DFT results

a-In–Ga–Zn–O with cation ratio In:Ga:Zn = 1:1:2, O atom (bonded to 2 Ga and 1 Zn; to 2 Ga and 2 Zn without the defect; 3.68 Å from the defect) at an O vacancy holding one H (charge +1; as H on metal; the missing O was bonded to 1 In and 2 Zn; nearest metals Zn at 1.8 Å, In at 2.0 Å, Zn at 2.8 Å, Zn at 2.9 Å and Zn at 3.0 Å)
functional: r2SCAN
remark: not checked against measurements; a learned potential made the glass; without the cell's charged background, about 0.2 eV higher per unit of positive charge; with the core hole its sign may differ
initial-state O 1s binding energy relative to the average for oxygen in the defect-free film: 0.13 eV
initial-state O 1s core-level binding energy shift relative to the same atom in the defect-free structure: -0.19 eV

amorphous In-Ga-Zn oxide (In:Ga:Zn = 2:1:2), O atom (of a hydroxyl; neighbours Zn at 2.01 Å (which has 5 O), In at 2.25 Å (4 O); H at 0.981 Å; 0.98 Å from the defect) at interstitial H (charge -1; as a hydroxyl; nearest metals Zn at 2.4 Å, Zn at 2.4 Å, Zn at 2.6 Å, In at 2.9 Å and In at 3.0 Å)
functional: r2SCAN
remark: not checked against measurements; a learned potential made the glass; it may ionize in a larger cell; metals trap two of the electrons, and in HSE06 such forms are almost never as stable as charge +1; includes a lasting rearrangement of the glass; without the cell's charged background, about 0.2 eV higher per unit of positive charge; with the core hole its sign may differ
initial-state O 1s binding energy relative to the average for oxygen in the defect-free film: -0.39 eV
initial-state O 1s core-level binding energy shift relative to the same atom in the defect-free structure: -0.06 eV

amorphous InGaZnO4 of low density (5.53 g/cm³), O atom (bonded to 3 In and 1 Ga; 2.73 Å from the defect) at interstitial H (charge +1; as a hydroxyl; nearest metals In at 2.6 Å, In at 2.6 Å, Zn at 2.8 Å, Ga at 3.0 Å and Ga at 3.0 Å)
functional: r2SCAN
remark: not checked against measurements; a learned potential made the glass; without the cell's charged background, about 0.2 eV higher per unit of positive charge; with the core hole its sign may differ
initial-state O 1s binding energy relative to the average for oxygen in the defect-free film: 0.35 eV
initial-state O 1s core-level binding energy shift relative to the same atom in the defect-free structure: 0.12 eV

amorphous ternary oxide containing indium and zinc in a mole ratio of 5 to 1, O atom (bonded to 2 In and 2 Zn; 3.62 Å from the defect) at an O vacancy (charge 0; the missing O was bonded to 4 In; nearest metals In at 1.8 Å, In at 2.0 Å, In at 2.8 Å, In at 2.8 Å and In at 3.7 Å)
functional: r2SCAN
remark: not checked against measurements; a learned potential made the glass; the structure isn't a minimum in HSE06; it may ionize in a larger cell; includes a lasting rearrangement of the glass; with the core hole its sign may differ
initial-state O 1s binding energy relative to the average for oxygen in the defect-free film: 0.12 eV
initial-state O 1s core-level binding energy shift relative to the same atom in the defect-free structure: -0.26 eV